Formula; Space group; Case; Theory; Remark; Result
(0001)-oriented rhombohedral Hf₃NbC₂N₂ surface; R3̄m, no. 166; terminated by N over Hf; r²SCAN; -; work function 7.8 eV
zinc-blende InP; F-43m; Mg on In's site next to Zn on In's site; r²SCAN; -; lowest energy found relative to the nearest pair (charge -2, 5.91 Å apart) -0.09 eV
CdZn4Se5; R3m; Li on Cd's site; HSE; further charges may be stable; "transition level above valence band (0/-1) 0.25 eV; transition level below conduction band (0/-1) 1.65 eV"
(130)-oriented orthorhombic BaLaAgSe₂S surface; Cmcm, no. 63; terminated by Ag over BaS; r2SCAN+rVV10; -; surface energy 0.6 J/m2
(101̄0)-oriented hexagonal LuCuSi surface; P6₃/mmc, no. 194; terminated by half a plane of Lu over CuSi; r²SCAN; -; work function 2.7 eV
(100)-oriented tetragonal In₄Se surface; I4/m, no. 87; terminated by half a plane of Se over In; r2SCAN+rVV10; -; surface energy 0.4 J/m2
monoclinic HZO (HfZrO₄); Pc, no. 7; pair made of hafnium-site lanthanum and zirconium-site aluminum, an ordered alloy; HSE; "the host may rearrange around Al_Zr–La_Hf(+1); the host may rearrange around Al_Zr–La_Hf(0)"; "transition level above valence band (+1/0) 0.60 eV; transition level below conduction band (+1/0) 4.99 eV"
MgTeO4; P2/c; Li on Mg's site; r2SCAN with HSE06 band edges; further charges may be stable; "unpaired electrons (charge 0) 1; unpaired electrons (charge -1) 0.00"
marrite (AgPbAsS₃); -; arsenic-site germanium, in the growth that favours it most; r2SCAN with HSE06 band edges; further charges may be stable; "formation energy with Fermi level at valence band top (charge +1) 0.63 eV; formation energy with Fermi level at valence band top (charge 0) 1.26 eV; formation energy with Fermi level at valence band top (charge -1) 1.79 eV"
K3BAs2; C2/c; Be on B's site, in the growth that favours it most; r2SCAN+rVV10 with HSE06 band edges; further charges may be stable; "formation energy with Fermi level at valence band top (charge 0) 0.83 eV; formation energy with Fermi level at valence band top (charge -1) 1.77 eV"
(010)-oriented triclinic CsPO₂S surface; P1̄, no. 2; terminated by S over Cs; r2SCAN+rVV10; -; outer atoms move out from slab middle (S) 0.04 Å
triclinic lanthanum hypophosphite (La(H₂PO₂)₃); P1̄, no. 2; (001) slab, terminated by O over H₂P and H; r²SCAN; -; surface energy 0.3 J/m2
Sr3Ag2Al7; R-3m; (0001) surface, ending in Sr over 3 Al; r²SCAN; -; work function 1.7 eV
(010)-oriented monoclinic Cs₃AlO₃ surface; P2₁/c, no. 14; terminated by Cs over Cs and O; r²SCAN; -; surface energy 0.2 J/m2
(102̄)-oriented monoclinic C₁₀H₁₄N₂O₈P₂Zn₂ surface; P2₁/c, no. 14; terminated by H (out of ZnH) over C (out of CPO), N, H, C and H and, on the other side, terminated by H over O, PO (out of CPO), Zn (out of ZnH) and 2 O; r2SCAN+rVV10; -; "mean surface energy 0.34 J/m²; mean tensile surface stress averaged over directions 0.0 N/m"
(010)-oriented monoclinic NaCa₂IO₆ surface; P2₁/c, no. 14; terminated by O over O, from the bulk band edges; HSE; -; ionization energy 7.9 eV